{"formula": "bare Mo(110) vs. amorphous Si3N4 (4.3 nm⁻² NH2, 4.3 nm⁻² NH)", "case": "initial uptake of MoO2Cl2 after the inhibitor butanoic acid (100 Pa; a full layer wherever it stays), precursor at 10 Pa", "xc": "transition-state theory on r2SCAN+rVV10 (no better than guessing on published processes)", "remark": "this method missed its lab check on sticking probabilities; first steps on ideal surfaces, not a film's selectivity; one patch of a glass that a learned potential made; the slab has a lower form; this approach missed its lab check on selectivity", "lg of the substrate-to-substrate uptake rate ratio, Mo(110) divided by Si3N4, T = 250 °C": 8.8}